First-principles data

According to DFT-r2SCAN, barium yttrium oxide (Ba3Y4O9) (R32, No. 155) has a net magnetization of 0.00 μ_B/atom. At the r²SCAN, without spin-orbit coupling, at 300 K level, Y2Zr2O7 (yttrium zirconate) (Fd-3m, No. 227) shows an electron density-of-states effective mass of 0.78 m₀ and a density of states effective mass of holes mdh of 6.20 m₀. At the DFT-r2SCAN level, barium manganese oxide (Ba9Mn7O20) (C2/c, No. 15) shows a modulus of rigidity of 49 GPa and a modulus of elasticity in tension of 126 GPa. At the DFT-HSE06 level, Sn2Ga4Be2SiO14 (P21, No. 4) shows an enthalpy of formation of -2.09 eV atom⁻¹.